formula, symmetry, case, functional, remark, result
cubic ordered Hf0.25Zr0.75N, No. 221, -, LDA, -, Poisson's ratio (Hill) 0.254; longitudinal acoustic velocity (polycrystalline average) 7.502 km/s; aggregate shear-wave velocity V_S 4.309 km/s; θ_D from the mean sound velocity 630.1 K
orthorhombic O6 Pb1 Sr1 Zr2, No. 25, "uniaxial [010] strain of +1.5%, laterally clamped", PBEsol, -, average nearest-neighbor distance ⟨d_NN⟩ 2.154 angstrom; shortest O–neighbor distance in the first coordination shell 1.995 angstrom; longest O–neighbour distance in the first coordination sphere 2.230 angstrom
GaYP2, P3m1, -, PBE, -, enthalpy of formation -0.61 eV/atom
Mg6As3Bi, R-3m, +1.5% biaxial strain in the (0001) plane, PBEsol, -, "mean density of states in a window of roughly ±0.2 eV centred on E_F 0.218 states/eV per atom; E_strain 2.619 meV/atom; average in-plane normal stress (+ tensile, − compressive) 0.912 GPa"
trigonal Bi3 Ge1 S7 Sb1, No. 156, -, rVV10, without LO-TO splitting, highest Γ-point phonon frequency 259 cm⁻¹
monoclinic O9 Pb3 Ti2 Zr1, No. 6, uniaxially strained by -1% along [010], HSE06, -, calculated minimum vertical band gap 3.533 eV
orthorhombic O9 Sn2 Sr3 Zr1, No. 65, -2% equibiaxial strain in (010), PBEsol, -, atomic volume 13.3 Å3/atom
orthorhombic As1 Ru1 Sb1, No. 31, -, HSE06, -, calculated bandgap energy 0.67 eV
Co4B3, C2/c, -, MACE-MPA-0 (machine-learned potential), -, K_0 235 GPa
Rb2SeBr6, Fm-3m, on the lattice of K2SeBr6, r2SCAN, -, Poisson's ratio (Hill) 0.283; longitudinal acoustic velocity (polycrystalline average) 2.677 km/s; aggregate shear-wave velocity V_S 1.474 km/s; θ_D from the mean sound velocity 153.8 K
orthorhombic Al3 Ta1 Ti2, No. 47, +1% equibiaxial strain in (100), PBEsol, -, a-axis lattice constant 2.796 angstrom; unit-cell parameter b 4.097 angstrom; c lattice constant 8.481 angstrom; mass per unit volume 6.114 g/cm^3; average nearest-neighbor distance ⟨d_NN⟩ 2.796 angstrom; shortest Ta–neighbor distance in the first coordination shell 2.796 angstrom
tetragonal ordered Ba0.5Ca0.5SnO3, No. 123, -, HSE06@PBE, -, calculated bandgap energy 3.56 eV
tetragonal aluminum arsenate (AlAsO4), No. 82, -, HSE06@PBE, -, calculated minimum vertical band gap 6.382 eV
Ti4PtSi3, Pm, -, SevenNet-l3i5 (machine-learned potential), -, shear modulus (VRH average) 54.87 GPa; modulus of elasticity (Hill average) 146.9 GPa
cubic Lu2 Mg1 Ta1, No. 225, -, vdW-DF-cx, -, mean density of states in a window of roughly ±0.2 eV centred on E_F 2.030 states/eV per atom; average Fermi velocity 1.885 10⁵ m/s
trigonal S2 Se2 Sn1 Zr1, No. 156, "uniaxial [1-100] strain of +2%, laterally clamped", PBE+D3(BJ), -, average nearest-neighbor distance ⟨d_NN⟩ 2.622 angstrom; shortest Sn–neighbor distance in the first coordination shell 2.604 angstrom; longest Sn–neighbour distance in the first coordination sphere 2.715 angstrom
rhombohedral Al3 O6 Ti1, No. 146, -, LDA, -, mean density of states in a window of roughly ±0.2 eV centred on E_F 0.532 states/eV per atom; spin polarisation near the Fermi level 100 %; largest on-site spin moment 1.000 Bohr magnetons
trigonal Cu1 Fe2 Ge2 Mn1, No. 156, -, PBEsol, -, magnetization M 0.92 μ_B/atom
tin monosulfide (SnS), -, nanosheet, PBEsol, -, average nearest-neighbor distance ⟨d_NN⟩ 2.557 angstrom; vertical height h between the lowest and highest atoms 2.833 angstrom; a-axis lattice constant 4.042 angstrom; average nearest-neighbor distance at the 3-coordinate Sn site 2.704 angstrom
trigonal As2 Cd3 I2 Mn1, No. 156, -, HSE06, -, largest on-site spin moment 4.459 Bohr magnetons
cubic Hf1 Pt1 Si1, No. 216, -, TASK, -, directionally averaged hole effective mass (harmonic mean) 0.380 m₀
orthorhombic ordered CuCl0.5Br0.5, No. 38, -, PET-OMat-S (machine-learned potential), -, enthalpy of formation -0.25 eV/atom
hexagonal Co6 Nb1 Ti1, No. 194, -, PBE, -, enthalpy of formation -0.19 eV/atom
Ca3Ag3P2As, P-6, -2% uniaxial strain along [1-100], PET-OMat-S (machine-learned potential), -, "E_strain 2.429 meV/atom; σ (uniaxial, tension positive) -1.899 GPa"